DFT results

We ran r²SCAN on the (11-20) surface of NaYS2 (R-3m) (7.9 Å film) and found that its ionization potential is 5.21 eV. When a (110) film of ScInN2 (about 9 Å thick ({100} on the underlying cubic axes), with Al for the outermost Sc) is calculated with PBE, the ionization potential is 4.31 eV. We ran rev-vdW-DF2 on a 2D sheet of boron nitride (P6̄m2) (4 layers) (remark: doubtful) and found that its ionization potential is 6.04 eV. We ran rSCAN on the (1 1 0) zincblende magnesium telluride surface (20.7 Å film) and found that its ionization potential is 6.17 eV. We ran revTPSS on the (10-10) surface of SnSi3 (P-3m1) (7.0 Å film, hydrogen-capped) and found that its ionization potential is 4.45 eV. We ran PBEsol on the (1 0 0) Pb₂SSe surface (P4/nmm) (8.6 Å film) and found that its ionization potential is 4.55 eV. When the (0001) ScAl₂N₃ surface (P3̄m1) (12.7 Å film) is calculated with PBE, the ionization potential is 4.07 eV. When the (0 0 1) Pb₃SSe₂ surface (Immm) (12.8 Å film) is calculated with HSE06, the ionization potential is 5.03 eV. When the (101̄0) Ca₂PbF₆ surface (P3̄m1) (3.5 Å film) is calculated with PBE, the ionization potential is 7.58 eV. We ran LDA on the (0 0 1) SnGe surface (Pmma) (12.3 Å film, hydrogen-capped) and found that its ionization potential is 4.55 eV. When the (0 0 1) facet of wulfenite (lead molybdate) (15.4 Å film) is calculated with HSE06@PBE, the ionization potential is 8.08 eV. We ran PBE0@PBE on the (1 0 1) NaGaSe₂ surface (I4/mcm) (9.9 Å film) and found that its ionization potential is 6.38 eV.